We ran rev-vdW-DF2 on the band of the O-H stretch of hydrogen-bonded OH bonded to Si (one mode per cell) at the reacting site after the step O-HfCl3* + NH3 → O-HfCl2(NH2)* + HCl (earlier: HfCl4 binds at O-H and loses Cl as HCl) on alpha-cristobalite SiO₂ (101) surface carrying 4.9 × 10¹⁴ single silanols/cm² (1.6 nm² surface cell) (remark: the product may have lower forms) and found that its average length of the bonds undergoing the stretching vibration is 1.010 angstrom.
We ran rev-vdW-DF2 on the band of the Si-H stretch of SiH bonded to three Si (2 modes per cell) at the reacting site before the step Cl* + H* → HCl(g) (at two bonded surface atoms (Ge-Cl and Ge-H)) on otherwise hydrogen-covered silicon (110) face (1.3 nm² surface cell) and found that its average length of the bonds undergoing the stretching vibration is 1.502 angstrom.
We ran r²SCAN+rVV10 on the band of the Zn-O stretch of O bonded to two Hf and Zn (mixed with the motion of the slab's own bonds; 2 modes per cell) at the reacting site after the step O-H* + ZnEt2 → O-ZnEt* + C2H6 on hydroxylated monoclinic HfO2(-111), with 2.3 terminal OH and 2.3 bridging OH per nm² (1.3 nm² cell) (remark: the product may have lower forms) and found that its average length of the bonds undergoing the stretching vibration is 1.885 angstrom and its longitudinal interatomic force constant (Cartesian IFC) of the bond is 10.1 eV/Å².
When the band of the antisymmetric C-H stretch of CH3 bonded to C (4 modes per cell) at the reacting site after the step N-H* + Hf(MeCp)2Me(OMe) → N-Hf(MeCp)2(OMe)* + CH4 on (0001) surface of β-Si₃N₄ bearing 6.0 NH₂ and 6.0 NH per square nanometer (1.5 nm² surface cell) is calculated with r²SCAN+rVV10 (remark: the product may have lower forms), the average length of the bonds undergoing the stretching vibration is 1.093 angstrom and the longitudinal interatomic force constant (Cartesian IFC) of the bond is 29.7 eV/Å².